Computed values

r²SCAN run on Ga5 Mg2 Zn1 [Pbam, no. 55] finished: quadrupole coupling size (Zn) = 1.54 MHz, highest NQR line (Zn) = 0.460 MHz